Calculated properties

beryllium- and oxygen-doped cubic rocksalt AlN (8.33% of cation sites and 8.33% of anion sites, respectively), stress-free, Al44Be4N44O4 SQS supercell, one configuration; DFT (LDA) (remark: not checked against measurements); lattice constant a 3.995 Å
amorphous-phase In2O3, In atom (bonded to 7 O; to 6 O without the defect; 2.79 Å from the defect) at interstitial H (charge -1; as a hydroxyl; nearest metals In at 2.4 Å, In at 2.5 Å, In at 2.6 Å, In at 2.8 Å and In at 3.1 Å); DFT (r2SCAN) (remark: not checked against measurements; a learned potential made the glass; the structure isn't a minimum in HSE06; metals trap two of the electrons, and in HSE06 such forms are almost never as stable as charge +1; includes a lasting rearrangement of the glass; without the cell's charged background, about 0.2 eV higher per unit of positive charge; with the core hole its sign may differ); initial-state In 1s binding-energy shift (relative to its element's mean in the defect-free film) 0.54 eV; initial-state In 1s binding-energy shift (relative to the same atom without the defect) 0.20 eV
bare TiN(100) surface, reaction RuO4 → RuO3* + O* at a full inhibitor layer of isopropanol (bound by iPrOH → C3H7O* + ½ H2; 5.0 per nm²), less one molecule per cell,, 1.78 nm² surface unit cell; r²SCAN+rVV10 (remark: not checked against measurements; its electronic state is in doubt; other bonds change too); reaction energy (from the separated reactants to the adsorbed products) -8.40 eV
Si, Ta in an interstitial position (Ta_i), charge 0, spin 1/2, about C3v symmetry, nucleus: Si with 4 Si at 2.32 to 2.40 Å and 1 Ta at 2.52 Å, 2.52 Å from the atom with the most spin; PBEsol on HSE06 geometries (remark: sensitive to the k-mesh); net spin on the atom (in its Voronoi cell) 0.026 electrons
a-Al2O3/a-InGa3Zn2O8 stack, Zn atom (bonded to 4 O at 1.87 to 2.26 Å; 2.3 Å from the defect's centre; 0.8 Å into the amorphous InGa3Zn2O8 from the interface) at a Ga vacancy with added 2 H (charge -1; 2.4 Å into the amorphous InGa3Zn2O8 from the interface) in a stack; hybrid DFT (HSE06) (remark: one small model of the interface; includes a wider rearrangement of the stack); intrinsic-atomic-orbital (IAO) charge of Zn (ground state) 1.52 e
Mo thermal ALD on Mo(110) with MoO2Br2 as the precursor and NH3 as the co-reactant, doses: 10 Pa for 2 s then 100 Pa for 10 s, with 5 s purges; a mean-field microkinetic model on RPBE//rev-vdW-DF2 (worse than guessing on published processes) (remark: this model missed its lab check; saturation is unsure, as dense layers rebuild the surface; no growth of Mo; that may be false, as this functional puts deposition too far uphill); net Mo growth per cycle (100 °C) 0.00 atoms/nm²; net Mo growth per cycle (200 °C) 0.00 atoms/nm²; net Mo growth per cycle (300 °C) 0.00 atoms/nm²; net Mo growth per cycle (400 °C) 0.00 atoms/nm²
monoclinic ZrO2, Re substituting for Zr (Re_Zr), total magnetization (μB): 2 for q = -1, 1 for q = -2, metastable minimum for q = -1; HISS (remark: one charge is never the lowest (negative U); the spin is unsure; a lower electronic state was found; the carrier changes its orbital on the way; from an extrapolated curve; such barriers missed their lab check, and real ones can be far lower); classical capture barrier from the configuration-coordinate curves (electron capture at charge -1) 0.27 eV
gas-phase dissociative ionization e⁻ + Htriaz → (CH3)2CHNHNNC(CH3)2⁺ + H + 2 e⁻, parent molecule: 1,3-diisopropyltriazene; ωB97M-V//ωB97X-D3(BJ); thermochemical threshold energy at 0 K 9.27 eV
bond scission of adsorbed SiCl3N(CH3)2 that gives N(CH3)2* and SiCl3* on the Si-terminated (10-12) surface of TaSi2; RPBE//rev-vdW-DF2 (remark: the reactant is unbound in this method, so this means little); activation barrier from the adsorbed reactant 1.64 eV
clean TiN(100) versus amorphous SiO2 with a surface OH density of 4.1 per nm², initial uptake of MoOF4 after the inhibitor acetylacetone (enol) (100 Pa; a full layer wherever it stays), precursor pressure at the surface 10 Pa; transition-state theory on r²SCAN+rVV10 (no better than guessing on published processes) (remark: this method missed its lab check on sticking probabilities; first steps on ideal surfaces, not a film's selectivity; one patch of a glass that a learned potential made; the slab has a lower form; this approach missed its lab check on selectivity; uptake on TiN(100) may be too low); log10 of the uptake rate on TiN(100) over that on SiO2 (250 °C) 0.0
Ru interstitial in a-TiO2, in the 0 charge state, mean over the most stable site of each cell; PBEsol on r²SCAN geometries (remark: not checked against measurements; a learned potential made the glass); solution energy (against bulk Ru) 2.06 eV; solution energy (against a free Ru atom) -5.71 eV
the first transition state in the aqueous cleavage of the Si-N bond of SiH-NH at a corner of the cage Si4(NH)6, whose other corners bear H (a cluster model of silicon nitride) by HF with H3O⁺, 3 further explicit waters, etchant at 1 mol/L, its parts already together, associative path; at this point: Si-F forms and 3 H transfers; B3LYP-D4/C-PCM; Si-N distance (bond to the leaving group) 1.893 Å; magnitude of the imaginary frequency 157 cm-1; Si-F distance (forming bond) 2.334 Å; angle between the forming bond and the bond to the leaving group 172 degrees
sinoite (Si2N2O), Fe substituting for Si (Fe_Si), charge -1, spin 5/2, about C1 symmetry, nucleus: Si with 1 O at 1.58 Å and 3 N at 1.73 to 1.74 Å, 3.18 Å from the atom with the most spin; hybrid DFT (HSE06); net spin on the atom (in its Voronoi cell) 0.014 electrons; net s spin on the atom (in its PAW sphere) 0.003 electrons; net p spin on the atom (in its PAW sphere) 0.006 electrons; net d spin on the atom (in its PAW sphere) 0.006 electrons
gas-phase dissociative electron attachment e⁻ + GaF3(NCMe) → GaF3⁻ + MeCN, NCMe: acetonitrile; B2GP-PLYP-D3(BJ)//ωB97X-D3(BJ) (remark: not checked against measurements); thermochemical threshold energy at 0 K -0.60 eV
interstitial C atom at the asymmetric Σ75 interface joining (3 -4 0) and (2 -11 10) faces of fcc Cu grains, 52.2° misorientation, stability rank 24 (of 70 sites, from the most stable down) by ML interatomic potential, 1.04 solute atoms per nm² of area; DFT (r2SCAN) (remark: not checked against measurements); segregation energy from its most stable site in bulk Cu (negative if bound) -0.59 eV
aqueous [Cu(CH3O3S)(H2O)5]⁺, octahedral, doublet, ligand bound by 1 sulfuryl O; ligand, in any protonation state: methanesulfonate; B3LYP-D4/C-PCM with no outer waters; bond length from Cu to the ligand's sulfuryl O 2.016 Å; shortest bond length from Cu to water 2.024 Å; longest bond length from Cu to water 2.333 Å
tetragonal BaTiO3 (space group P4mm), Na in an interstitial position (Na_i); DD-RSH-CAM (remark: the perfect host is probably unstable at 0 K); distance from the Na atom to its nearest neighbour, O (charge +1) 2.05 Å; distance from the Na atom to its nearest neighbour, O (charge 0) 2.05 Å
amorphous-phase Ga2O3, Ga atom (with a share of the trapped electrons; neighbours O at 1.85, 1.93, 2.04 and 2.12 Å; nearest metal Ga at 2.48 Å; 2.69 Å from the defect) at interstitial H (charge -1; as a hydroxyl; nearest metals Ga at 2.4 Å, Ga at 2.7 Å, Ga at 3.6 Å, Ga at 3.7 Å and Ga at 3.7 Å); LAK on r²SCAN geometries (remark: such values missed their lab check; a learned potential made the glass; metals trap two of the electrons, and in HSE06 such forms are almost never as stable as charge +1); quadrupole coupling C_Q of ⁷¹Ga -17.4 MHz; field-gradient asymmetry η 0.81
otherwise hydrogen-covered (0001) face of 4H-SiC with bilayer steps, reaction N2(g) → N2* (addition to dangling bonds; one N atom bonds to each site) at an atom of a step's edge and a top atom bonded to it (bare C and bare Si), surface cell area 2.62 nm²; r²SCAN+rVV10; length of the new N-C bond in the product 1.55 Å; length of the new N-Si bond in the product 1.88 Å
InGaZnO4 (space group P2/m), Tc on Ga's site, with its cations ordered, net spin 1 μB at charge +3 and 2 μB at charge +2; hybrid DFT (HSE06); mass-weighted displacement ΔQ between the charge states (+3/+2) 2.16 amu^½ Å; largest displacement of an atom between the charge states (+3/+2) 0.08 Å
amorphous WO3 with 4.1 OH/nm² (model of the native oxide on W), reaction O-[C5H13O2Si]* + Hf(NMe2)4 → O-Hf(NMe2)3* + [C5H13O2Si]NMe2 (Hf(NMe2)4 = tetrakis(dimethylamido)hafnium) at a full inhibitor layer of trimethoxy(propyl)silane (bound by Si(nPr)(OMe)3 + H* → SiC5H13O2* + CH4O; 2.0 per nm²), less one molecule per cell,, 1.46 nm² surface unit cell; HSE06-D3(BJ)//r²SCAN+rVV10 (remark: not checked against measurements; from a constrained structure, not a true saddle; one patch of a glass that a learned potential made); transition-state energy (relative to the separated reactants) 0.40 eV; activation barrier (from the adsorbed state) 1.53 eV
SiGe (F-43m) with Tl on 3.12% of the Ge sites (7.3×10²⁰ cm⁻³), ordered alloy, periodic array of neutral dopants, at the undoped r2SCAN lattice, no spin-orbit coupling; TASK on r²SCAN geometries (remark: not checked against measurements); shift of the valence band edge on doping (aligned at the host's cores) 0.209 eV; spectral weight kept by the valence band edge 88 %; share of the valence band edge on Tl 6.9 %; shift of the conduction band edge on doping (aligned at the host's cores) 0.057 eV; spectral weight kept by the conduction band edge 98 %; share of the conduction band edge on Tl 1.2 %
bare (110) face of tungsten, reaction MoCl5 → MoCl4* + Cl* at a full inhibitor layer of isopropanol (bound by iPrOH → C3H7O* + ½ H2; 4.0 per nm²), less one molecule per cell,, 1.48 nm² surface unit cell; r²SCAN+rVV10 (remark: not checked against measurements; from a constrained structure, not a true saddle; the inhibitors move aside, over an unknown barrier); transition-state energy (relative to the separated reactants) -5.75 eV; shift of the transition-state energy by the inhibitor (inhibited less uninhibited surface, each at its best site) 1.00 eV
planar-constrained hexagonal h-AlN with 33.3% of the cations replaced by Mg and 16.7% by Ta, stress-free, Al24Mg16Ta8N48 SQS supercell, one configuration; HSE06 on r²SCAN+rVV10 geometries (remark: not checked against measurements); energy relative to the wurtzite phase -9.6 meV per formula unit